Simulation summary

[DFT (PBEsol)] Zn3Hg2Se2STe2 [Cm]: mixing energy relative to Hg2Zn3Se3Te2 and Hg2Zn3S3Te2 in the Cm structure = 0.195 meV atom⁻¹